Relaxed structures from a DFT study of CH3N(CH3)CH2C(CH3)O adsorbed on Al-terminated Ni2Al3(10-11)

They can include metastable forms and reference structures, such as a clean host or a free molecule. Learned potentials proposed many of the starting structures, and made any amorphous part.

A slab (Al60C5H11NNi30O), relaxed in rev-vdW-DF2 with the first 50 atoms held:
108
Lattice="11.7163 0 0 -5.5533 10.3166 0 0 0 25" pbc="T T F"
Al 5.361 1.13 6
Al 1.908 3.193 6
Al -1.546 5.256 6
Al 6.716 7.32 6
Al 3.262 9.383 6
Al 2.685 0.572 6.107
Al 8.154 1.882 6.054
Al -0.769 2.635 6.107
Al 4.7 3.946 6.054
Al 7.493 4.698 6.107
Al 1.246 6.009 6.054
Al 4.039 6.762 6.107
Al -2.208 8.072 6.054
Al 0.585 8.825 6.107
Al 6.055 10.136 6.054
Ni 9.837 0.777 7.418
Ni 6.383 2.841 7.418
Ni 2.929 4.904 7.418
Ni -0.524 6.967 7.418
Ni -3.978 9.031 7.418
Ni 7.162 0.221 7.528
Ni 3.708 2.284 7.528
Ni 0.254 4.348 7.528
Ni -3.2 6.411 7.528
Ni 5.063 8.474 7.528
Al 2.598 0.427 8.839
Al -0.856 2.49 8.839
Al 7.407 4.553 8.839
Al 3.953 6.617 8.839
Al 0.499 8.68 8.839
Al 5.391 1.179 8.892
Al 8.184 1.932 8.946
Al 1.937 3.243 8.892
Al 4.73 3.995 8.946
Al -1.517 5.306 8.892
Al 1.276 6.059 8.946
Al 6.746 7.369 8.892
Al -2.178 8.122 8.946
Al 3.292 9.433 8.892
Al 6.085 10.185 8.946
Ni 7.074 0.074 10.257
Ni 3.62 2.138 10.257
Ni 0.166 4.201 10.257
Ni -3.287 6.264 10.257
Ni 4.975 8.328 10.257
Ni 0.945 1.582 10.366
Ni 9.207 3.645 10.366
Ni 5.753 5.708 10.366
Ni 2.299 7.771 10.366
Ni -1.155 9.835 10.366
Al 8.092 1.803 11.639
Al 1.206 5.914 11.65
Al -2.258 7.974 11.623
Al 6.004 10.054 11.633
Al 2.618 0.457 11.707
Al -0.844 2.507 11.708
Al 4.636 3.85 11.684
Al 7.412 4.553 11.705
Al 3.941 6.617 11.688
Al 0.512 8.698 11.697
Al 5.419 1.224 11.763
Al 1.963 3.281 11.81
Al -1.491 5.342 11.764
Al 6.764 7.402 11.755
Al 3.317 9.472 11.769
Ni 5.667 5.573 13.145
Ni 0.87 1.395 13.223
Ni 9.11 3.45 13.191
Ni 2.168 7.628 13.174
Ni -3.953 9.064 13.22
Ni -1.271 9.648 13.15
Ni 9.864 0.867 13.26
Ni 6.361 2.937 13.33
Ni 3.017 4.966 13.327
Ni -0.452 7.037 13.255
Al 7.937 1.611 14.399
Al 7.58 4.798 14.425
Al 1.137 5.779 14.441
Al 4.082 6.906 14.391
Al -2.358 7.766 14.386
Al 5.856 9.835 14.382
Al 2.636 0.406 14.459
Al 5.205 1.171 14.474
Al -0.724 2.67 14.462
Al -1.501 5.212 14.469
Al 6.718 7.295 14.472
Al 0.578 8.933 14.469
Al 3.197 9.397 14.485
Al 1.925 3.189 14.581
Al 4.717 3.997 14.658
O 3.645 1.242 15.777
C 2.75 2.333 16.318
H 1.084 0.933 16.596
N 4.753 3.904 16.785
H 6.842 3.528 16.911
H 5.819 2.062 16.971
H 4.053 5.899 17.026
H 5.828 5.704 17.126
C 1.709 1.627 17.184
C 5.902 3.107 17.297
C 3.481 3.268 17.268
C 4.863 5.256 17.399
H 2.769 4.078 17.491
H 1.02 2.36 17.636
H 2.194 1.046 17.992
H 3.717 2.765 18.23
H 5.906 3.141 18.399
H 4.788 5.174 18.498

A slab (Al60C5H11NNi30O), relaxed in rev-vdW-DF2 with the first 50 atoms held:
108
Lattice="11.7163 0 0 -5.5533 10.3166 0 0 0 25" pbc="T T F"
Al 5.361 1.13 6
Al 1.908 3.193 6
Al -1.546 5.256 6
Al 6.716 7.32 6
Al 3.262 9.383 6
Al 2.685 0.572 6.107
Al 8.154 1.882 6.054
Al -0.769 2.635 6.107
Al 4.7 3.946 6.054
Al 7.493 4.698 6.107
Al 1.246 6.009 6.054
Al 4.039 6.762 6.107
Al -2.208 8.072 6.054
Al 0.585 8.825 6.107
Al 6.055 10.136 6.054
Ni 9.837 0.777 7.418
Ni 6.383 2.841 7.418
Ni 2.929 4.904 7.418
Ni -0.524 6.967 7.418
Ni -3.978 9.031 7.418
Ni 7.162 0.221 7.528
Ni 3.708 2.284 7.528
Ni 0.254 4.348 7.528
Ni -3.2 6.411 7.528
Ni 5.063 8.474 7.528
Al 2.598 0.427 8.839
Al -0.856 2.49 8.839
Al 7.407 4.553 8.839
Al 3.953 6.617 8.839
Al 0.499 8.68 8.839
Al 5.391 1.179 8.892
Al 8.184 1.932 8.946
Al 1.937 3.243 8.892
Al 4.73 3.995 8.946
Al -1.517 5.306 8.892
Al 1.276 6.059 8.946
Al 6.746 7.369 8.892
Al -2.178 8.122 8.946
Al 3.292 9.433 8.892
Al 6.085 10.185 8.946
Ni 7.074 0.074 10.257
Ni 3.62 2.138 10.257
Ni 0.166 4.201 10.257
Ni -3.287 6.264 10.257
Ni 4.975 8.328 10.257
Ni 0.945 1.582 10.366
Ni 9.207 3.645 10.366
Ni 5.753 5.708 10.366
Ni 2.299 7.771 10.366
Ni -1.155 9.835 10.366
Al 8.095 1.822 11.641
Al -2.242 7.991 11.635
Al 6.007 10.044 11.641
Al 2.618 0.457 11.71
Al -0.832 2.537 11.725
Al 1.983 3.306 11.69
Al 4.642 3.86 11.7
Al 7.405 4.571 11.718
Al 1.195 5.904 11.708
Al 0.509 8.689 11.709
Al 3.313 9.496 11.719
Al 5.424 1.225 11.772
Al -1.497 5.358 11.776
Al 3.981 6.654 11.752
Al 6.784 7.4 11.765
Ni 9.876 0.878 13.238
Ni 0.821 1.382 13.173
Ni 9.11 3.464 13.206
Ni 2.975 4.991 13.231
Ni 2.206 7.607 13.176
Ni -3.907 9.108 13.246
Ni -1.274 9.651 13.192
Ni 6.382 2.979 13.337
Ni 5.637 5.533 13.253
Ni -0.401 7.028 13.339
Al 1.848 3.223 14.303
Al 7.945 1.598 14.392
Al 7.615 4.844 14.434
Al -2.372 7.719 14.38
Al 0.641 8.961 14.433
Al 3.274 9.377 14.367
Al 5.895 9.868 14.422
Al 2.685 0.634 14.462
Al 5.25 1.189 14.452
Al -0.748 2.618 14.517
Al -1.374 5.165 14.466
Al 6.681 7.339 14.454
Al 4.028 6.779 14.611
Al 4.521 3.858 14.696
Al 1.299 5.932 14.774
O 1.973 6.009 16.428
C 3.328 6.488 16.538
N 4.386 4.107 16.831
H 2.653 8.528 16.897
H 3.29 2.296 17.048
H 2.294 3.805 17.037
H 6.502 4.067 17.063
H 5.694 2.478 17.217
C 4.248 5.534 17.305
H 5.259 5.976 17.28
C 3.228 3.34 17.38
C 3.3 7.771 17.372
C 5.615 3.548 17.455
H 4.303 8.212 17.499
H 3.94 5.47 18.372
H 2.87 7.564 18.372
H 3.259 3.385 18.482
H 5.572 3.678 18.55

A slab (Al60C5H11NNi30O), relaxed in rev-vdW-DF2 with the first 50 atoms held:
108
Lattice="11.7163 0 0 -5.5533 10.3166 0 0 0 25" pbc="T T F"
Al 5.361 1.13 6
Al 1.908 3.193 6
Al -1.546 5.256 6
Al 6.716 7.32 6
Al 3.262 9.383 6
Al 2.685 0.572 6.107
Al 8.154 1.882 6.054
Al -0.769 2.635 6.107
Al 4.7 3.946 6.054
Al 7.493 4.698 6.107
Al 1.246 6.009 6.054
Al 4.039 6.762 6.107
Al -2.208 8.072 6.054
Al 0.585 8.825 6.107
Al 6.055 10.136 6.054
Ni 9.837 0.777 7.418
Ni 6.383 2.841 7.418
Ni 2.929 4.904 7.418
Ni -0.524 6.967 7.418
Ni -3.978 9.031 7.418
Ni 7.162 0.221 7.528
Ni 3.708 2.284 7.528
Ni 0.254 4.348 7.528
Ni -3.2 6.411 7.528
Ni 5.063 8.474 7.528
Al 2.598 0.427 8.839
Al -0.856 2.49 8.839
Al 7.407 4.553 8.839
Al 3.953 6.617 8.839
Al 0.499 8.68 8.839
Al 5.391 1.179 8.892
Al 8.184 1.932 8.946
Al 1.937 3.243 8.892
Al 4.73 3.995 8.946
Al -1.517 5.306 8.892
Al 1.276 6.059 8.946
Al 6.746 7.369 8.892
Al -2.178 8.122 8.946
Al 3.292 9.433 8.892
Al 6.085 10.185 8.946
Ni 7.074 0.074 10.257
Ni 3.62 2.138 10.257
Ni 0.166 4.201 10.257
Ni -3.287 6.264 10.257
Ni 4.975 8.328 10.257
Ni 0.945 1.582 10.366
Ni 9.207 3.645 10.366
Ni 5.753 5.708 10.366
Ni 2.299 7.771 10.366
Ni -1.155 9.835 10.366
Al 8.092 1.806 11.646
Al 4.646 3.894 11.63
Al -2.227 7.99 11.639
Al 6.014 10.051 11.643
Al 2.616 0.434 11.705
Al -0.827 2.538 11.726
Al 7.407 4.582 11.716
Al -1.498 5.357 11.731
Al 1.192 5.905 11.703
Al 6.796 7.415 11.745
Al 3.325 9.489 11.714
Al 5.399 1.239 11.763
Al 1.979 3.283 11.751
Al 3.982 6.663 11.767
Al 0.531 8.732 11.765
Ni 9.887 0.86 13.209
Ni 0.831 1.397 13.191
Ni 9.097 3.455 13.195
Ni -0.453 7.019 13.209
Ni 2.19 7.598 13.202
Ni 6.438 2.933 13.261
Ni 2.944 5.006 13.285
Ni 5.605 5.508 13.293
Ni -3.91 9.122 13.272
Ni -1.259 9.629 13.262
Al 4.433 3.533 14.324
Al 2.77 0.745 14.422
Al 8.019 1.621 14.441
Al 1.737 3.278 14.417
Al 7.588 4.817 14.444
Al -1.417 5.176 14.391
Al 6.655 7.337 14.411
Al -2.378 7.705 14.383
Al 3.247 9.371 14.351
Al 5.889 9.884 14.424
Al 5.443 1.054 14.451
Al -0.797 2.599 14.523
Al 1.186 5.954 14.737
Al 3.985 6.733 14.665
Al 0.522 8.736 14.677
O 0.449 8.12 16.34
C 1.162 6.891 16.615
H 2.811 4.667 16.822
N 3.757 6.569 16.797
H 2.694 8.37 16.912
H 4.594 4.63 16.989
H 5.837 6.667 17.227
C 2.521 7.324 17.208
H 5.003 8.248 17.173
C 3.675 5.168 17.273
H -0.654 5.88 17.26
C 4.912 7.201 17.49
C 0.343 6.13 17.655
H 0.828 5.187 17.956
H 2.487 7.303 18.318
H 3.577 5.151 18.373
H 0.199 6.755 18.557
H 4.76 7.154 18.582

A slab (Al60C5H11NNi30O), relaxed in rev-vdW-DF2 with the first 50 atoms held:
108
Lattice="11.7163 0 0 -5.5533 10.3166 0 0 0 25" pbc="T T F"
Al 5.361 1.13 6
Al 1.908 3.193 6
Al -1.546 5.256 6
Al 6.716 7.32 6
Al 3.262 9.383 6
Al 2.685 0.572 6.107
Al 8.154 1.882 6.054
Al -0.769 2.635 6.107
Al 4.7 3.946 6.054
Al 7.493 4.698 6.107
Al 1.246 6.009 6.054
Al 4.039 6.762 6.107
Al -2.208 8.072 6.054
Al 0.585 8.825 6.107
Al 6.055 10.136 6.054
Ni 9.837 0.777 7.418
Ni 6.383 2.841 7.418
Ni 2.929 4.904 7.418
Ni -0.524 6.967 7.418
Ni -3.978 9.031 7.418
Ni 7.162 0.221 7.528
Ni 3.708 2.284 7.528
Ni 0.254 4.348 7.528
Ni -3.2 6.411 7.528
Ni 5.063 8.474 7.528
Al 2.598 0.427 8.839
Al -0.856 2.49 8.839
Al 7.407 4.553 8.839
Al 3.953 6.617 8.839
Al 0.499 8.68 8.839
Al 5.391 1.179 8.892
Al 8.184 1.932 8.946
Al 1.937 3.243 8.892
Al 4.73 3.995 8.946
Al -1.517 5.306 8.892
Al 1.276 6.059 8.946
Al 6.746 7.369 8.892
Al -2.178 8.122 8.946
Al 3.292 9.433 8.892
Al 6.085 10.185 8.946
Ni 7.074 0.074 10.257
Ni 3.62 2.138 10.257
Ni 0.166 4.201 10.257
Ni -3.287 6.264 10.257
Ni 4.975 8.328 10.257
Ni 0.945 1.582 10.366
Ni 9.207 3.645 10.366
Ni 5.753 5.708 10.366
Ni 2.299 7.771 10.366
Ni -1.155 9.835 10.366
Al 1.206 5.912 11.639
Al -2.261 7.969 11.618
Al 6.003 10.059 11.636
Al 2.611 0.452 11.697
Al 8.093 1.798 11.653
Al -0.84 2.509 11.714
Al 4.63 3.847 11.689
Al 7.408 4.542 11.695
Al 3.931 6.6 11.663
Al 0.517 8.696 11.694
Al 5.415 1.224 11.777
Al 1.959 3.279 11.828
Al -1.491 5.34 11.762
Al 6.757 7.401 11.757
Al 3.321 9.472 11.77
Ni 5.673 5.577 13.133
Ni -1.265 9.639 13.126
Ni 0.874 1.407 13.249
Ni 9.121 3.455 13.194
Ni -0.458 7.032 13.242
Ni 2.164 7.625 13.182
Ni -3.963 9.055 13.207
Ni 9.866 0.881 13.273
Ni 3.017 4.974 13.31
Ni 6.351 2.944 13.365
Al 4.115 6.959 14.327
Al 2.624 0.383 14.42
Al 7.956 1.655 14.44
Al 7.585 4.807 14.399
Al 1.117 5.741 14.403
Al -2.352 7.778 14.381
Al 5.842 9.822 14.384
Al 5.228 1.153 14.496
Al -0.694 2.698 14.477
Al -1.515 5.226 14.471
Al 6.731 7.292 14.491
Al 0.56 8.909 14.473
Al 3.166 9.425 14.48
Al 1.987 3.189 14.654
Al 4.708 4.048 14.67
O 3.665 1.173 15.692
C 2.921 2.289 16.386
H 1.193 0.982 16.709
N 4.612 4.197 16.792
H 2.766 5.244 16.817
H 4.225 6.288 16.865
H 6.598 3.513 17.095
C 3.781 5.347 17.226
H 6.393 5.29 17.156
C 1.901 1.599 17.288
C 3.955 2.943 17.295
C 5.944 4.327 17.437
H 4.752 2.202 17.476
H 1.302 2.354 17.823
H 2.396 0.943 18.03
H 3.509 3.185 18.276
H 3.733 5.373 18.329
H 5.836 4.278 18.535

A slab (Al60C5H11NNi30O), relaxed in rev-vdW-DF2 with the first 50 atoms held:
108
Lattice="11.7163 0 0 -5.5533 10.3166 0 0 0 25" pbc="T T F"
Al 5.361 1.13 6
Al 1.908 3.193 6
Al -1.546 5.256 6
Al 6.716 7.32 6
Al 3.262 9.383 6
Al 2.685 0.572 6.107
Al 8.154 1.882 6.054
Al -0.769 2.635 6.107
Al 4.7 3.946 6.054
Al 7.493 4.698 6.107
Al 1.246 6.009 6.054
Al 4.039 6.762 6.107
Al -2.208 8.072 6.054
Al 0.585 8.825 6.107
Al 6.055 10.136 6.054
Ni 9.837 0.777 7.418
Ni 6.383 2.841 7.418
Ni 2.929 4.904 7.418
Ni -0.524 6.967 7.418
Ni -3.978 9.031 7.418
Ni 7.162 0.221 7.528
Ni 3.708 2.284 7.528
Ni 0.254 4.348 7.528
Ni -3.2 6.411 7.528
Ni 5.063 8.474 7.528
Al 2.598 0.427 8.839
Al -0.856 2.49 8.839
Al 7.407 4.553 8.839
Al 3.953 6.617 8.839
Al 0.499 8.68 8.839
Al 5.391 1.179 8.892
Al 8.184 1.932 8.946
Al 1.937 3.243 8.892
Al 4.73 3.995 8.946
Al -1.517 5.306 8.892
Al 1.276 6.059 8.946
Al 6.746 7.369 8.892
Al -2.178 8.122 8.946
Al 3.292 9.433 8.892
Al 6.085 10.185 8.946
Ni 7.074 0.074 10.257
Ni 3.62 2.138 10.257
Ni 0.166 4.201 10.257
Ni -3.287 6.264 10.257
Ni 4.975 8.328 10.257
Ni 0.945 1.582 10.366
Ni 9.207 3.645 10.366
Ni 5.753 5.708 10.366
Ni 2.299 7.771 10.366
Ni -1.155 9.835 10.366
Al 8.113 1.791 11.649
Al 4.646 3.862 11.636
Al 1.206 5.918 11.637
Al -2.25 7.991 11.629
Al 2.605 0.452 11.705
Al -0.852 2.496 11.713
Al 7.41 4.585 11.711
Al 6.807 7.438 11.678
Al 0.509 8.687 11.685
Al 5.986 10.053 11.685
Al 5.417 1.22 11.771
Al 1.956 3.271 11.77
Al -1.493 5.341 11.77
Al 3.992 6.667 11.758
Al 3.308 9.474 11.808
Ni 0.828 1.393 13.228
Ni 9.081 3.493 13.168
Ni 5.607 5.505 13.225
Ni -0.495 7.047 13.243
Ni 2.215 7.578 13.202
Ni -1.253 9.654 13.169
Ni 9.914 0.837 13.321
Ni 6.442 2.918 13.257
Ni 2.967 4.969 13.262
Ni -3.935 9.152 13.255
Al 6.623 7.363 14.282
Al 8.029 1.642 14.423
Al -0.763 2.723 14.445
Al 4.527 3.624 14.405
Al 1.065 5.749 14.401
Al -2.406 7.798 14.378
Al 0.624 8.867 14.396
Al 2.761 0.652 14.451
Al 5.406 1.079 14.479
Al 1.876 3.181 14.462
Al 7.508 4.796 14.467
Al -1.591 5.255 14.483
Al 3.996 6.67 14.634
Al 3.259 9.36 14.572
Al 5.959 9.946 14.649
O 4.204 7.279 16.301
C 3.62 8.592 16.482
H 1.634 7.751 16.785
N 5.896 9.841 16.798
H -3.89 8.953 16.901
H 6.444 7.798 16.982
H -0.467 1.628 17.05
H 1.208 1.014 17.15
C 2.343 8.417 17.307
C 6.816 8.781 17.297
C 4.506 9.531 17.3
H 9.523 0.176 17.358
C 0.163 0.805 17.419
H 1.832 9.374 17.499
H 2.578 7.936 18.277
H 4.629 9.156 18.34
H 6.843 8.812 18.4
H 0.07 0.742 18.518

A slab (Al60C5H11NNi30O), relaxed in rev-vdW-DF2 with the first 50 atoms held:
108
Lattice="11.7163 0 0 -5.5533 10.3166 0 0 0 25" pbc="T T F"
Al 5.361 1.13 6
Al 1.908 3.193 6
Al -1.546 5.256 6
Al 6.716 7.32 6
Al 3.262 9.383 6
Al 2.685 0.572 6.107
Al 8.154 1.882 6.054
Al -0.769 2.635 6.107
Al 4.7 3.946 6.054
Al 7.493 4.698 6.107
Al 1.246 6.009 6.054
Al 4.039 6.762 6.107
Al -2.208 8.072 6.054
Al 0.585 8.825 6.107
Al 6.055 10.136 6.054
Ni 9.837 0.777 7.418
Ni 6.383 2.841 7.418
Ni 2.929 4.904 7.418
Ni -0.524 6.967 7.418
Ni -3.978 9.031 7.418
Ni 7.162 0.221 7.528
Ni 3.708 2.284 7.528
Ni 0.254 4.348 7.528
Ni -3.2 6.411 7.528
Ni 5.063 8.474 7.528
Al 2.598 0.427 8.839
Al -0.856 2.49 8.839
Al 7.407 4.553 8.839
Al 3.953 6.617 8.839
Al 0.499 8.68 8.839
Al 5.391 1.179 8.892
Al 8.184 1.932 8.946
Al 1.937 3.243 8.892
Al 4.73 3.995 8.946
Al -1.517 5.306 8.892
Al 1.276 6.059 8.946
Al 6.746 7.369 8.892
Al -2.178 8.122 8.946
Al 3.292 9.433 8.892
Al 6.085 10.185 8.946
Ni 7.074 0.074 10.257
Ni 3.62 2.138 10.257
Ni 0.166 4.201 10.257
Ni -3.287 6.264 10.257
Ni 4.975 8.328 10.257
Ni 0.945 1.582 10.366
Ni 9.207 3.645 10.366
Ni 5.753 5.708 10.366
Ni 2.299 7.771 10.366
Ni -1.155 9.835 10.366
Al 8.095 1.825 11.643
Al 1.225 5.932 11.64
Al -2.24 7.986 11.639
Al 5.985 10.061 11.649
Al 2.624 0.47 11.716
Al -0.864 2.516 11.712
Al 1.956 3.301 11.721
Al 4.643 3.845 11.694
Al 6.789 7.44 11.683
Al 0.523 8.684 11.707
Al 5.428 1.216 11.764
Al 7.437 4.597 11.763
Al -1.469 5.344 11.758
Al 3.987 6.678 11.777
Al 3.296 9.488 11.771
Ni 0.826 1.399 13.179
Ni 2.985 4.967 13.222
Ni 5.644 5.528 13.178
Ni -3.923 9.132 13.214
Ni -1.256 9.647 13.187
Ni 9.887 0.864 13.271
Ni 6.406 2.933 13.292
Ni 9.041 3.454 13.293
Ni -0.465 7.059 13.262
Ni 2.212 7.546 13.296
Al 6.672 7.337 14.291
Al 7.915 1.486 14.369
Al -0.702 2.759 14.435
Al 1.963 3.136 14.373
Al -1.647 5.287 14.434
Al 1.044 5.646 14.378
Al -2.378 7.829 14.411
Al 0.68 8.967 14.428
Al 2.694 0.593 14.491
Al 5.257 1.165 14.451
Al 3.381 9.272 14.461
Al 5.942 9.911 14.458
Al 4.582 3.799 14.639
Al 7.392 4.701 14.674
Al 4.026 6.605 14.743
O 4.368 6.017 16.399
C 4.532 4.589 16.547
N 7.131 4.709 16.817
H 2.406 4.293 16.911
H 8.096 2.823 17.016
H -3.438 6.491 17.013
H 6.485 6.717 17.046
H 9.177 4.241 17.159
H 5.85 3.105 17.312
C 5.797 4.206 17.316
C 8.184 3.845 17.413
C 3.371 4.072 17.397
C 7.323 6.083 17.367
H 3.423 2.983 17.561
H 5.729 4.531 18.377
H 3.364 4.582 18.379
H 8.07 3.817 18.51
H 7.324 6.032 18.469
